When rhombohedral CsGeBr3 ((0001) biaxial strain, ε = -2%) is calculated with DFT (PBE), the energy relative to the unstrained cell is 1.540 meV/atom and the mean in-plane stress, positive in tension is -0.326 GPa. When In3BiO6 (R3) is calculated with DFT (PBE), the mean electron mass is 0.83 m_e. We ran DFT (r2SCAN) on ordered CdS0.5Se0.5 (Cm) and found that its energy relative to the Cm order with 44% unlike pairs is 1.329 meV/atom. We ran DFT (r2SCAN) on LuYSi2O7 (C2) and found that its computed band gap is 5.36 eV. We ran DFT (PBE) on FeScGe (P-62m) ((10-10) biaxial strain, ε = +1%) (remark: doubtful) and found that its net moment is 0.62 μB/atom. We ran PET-OMAD-S (machine-learned potential) on Zn3MoN4 (Pm) and found that its energy relative to the Pmn21 order is 153.7 meV/atom. We ran r2SCAN+rVV10 on TiSSe (P-3m1) and found that its volume is 20.7 Å³/atom. When AlRu2BiO6 (R3) is calculated with DFT (r2SCAN), the density of states within about 0.2 eV of the Fermi level is 0.840 states/eV per atom. We ran r2SCAN+rVV10 on SnBeCTe (R3m) and found that its density of states within about 0.2 eV of the Fermi level is 0.542 states/eV per atom and its mean Fermi velocity is 7.342 10⁵ m/s. We ran DFT (r2SCAN) on an isolated sheet of MoV2O8 (+0.5% uniaxial strain along the shortest lattice vector) (remark: doubtful) and found that its electron affinity is 7.16 eV. We ran PET-OMAD-S (machine-learned potential) on ordered GeSe0.2Te0.8 (R3m) and found that its lowest optical phonon at the zone centre (negative if imaginary) is 35.99 cm⁻¹. When CdPbSe2 (P3m1) is calculated with DFT (PBE), the density is 5.712 g/cm³, the mean distance to the nearest neighbour is 2.757 Å, the lattice constant a is 4.429 Å, the lattice constant c is 8.171 Å and the mean distance from the Se site to its first shell of neighbours is 2.789 Å.